Simulation summary

BaPbBiTaO₆ (space group Cm, monoclinic)
functional: SevenNet-0 (machine-learned potential)
V/N: 16.5 A^3/atom

Sn₃Ge₂C (space group I-4m2, tetragonal)
functional: r²SCAN+D3(BJ)
V/N: 23.8 A^3/atom

RhPt2Zn (space group I-4m2)
functional: PBEsol
V/N: 14.2 A^3/atom

ordered Sr₀.₅Ca₀.₅TiO₃ (space group Imm2, orthorhombic)
functional: mBEEF
V/N: 11.7 A^3/atom

Ag2HgGeTe4 (space group I-42m)
functional: PBEsol
V/N: 31.3 A^3/atom

Si₂CGe (space group Pmn2₁, orthorhombic), under uniaxial strain of +2.4% in the [010] direction
functional: PET-OMat-S (machine-learned potential)
V/N: 15.1 A^3/atom

Ru5Ni (space group P4/mmm)
functional: HSE06
V/N: 12.8 A^3/atom

LaAg2Al3 (space group P6/mmm)
functional: r²SCAN+rVV10
V/N: 19.6 A^3/atom

WVMo₂S₈ (space group P-6m2, hexagonal)
functional: rVV10
V/N: 18.4 A^3/atom

TaMo₅ (space group Cmmm, orthorhombic)
functional: r²SCAN+D3(BJ)-ATM
V/N: 15.9 A^3/atom

Pt₈AgAu (space group P2/m, monoclinic)
functional: EAM (force field)
V/N: 15.3 A^3/atom

ordered Ba₀.₅Sr₀.₅NbO₃ (space group Fm-3m, cubic), P = 10 GPa
functional: HSE06
V/N: 12.7 A^3/atom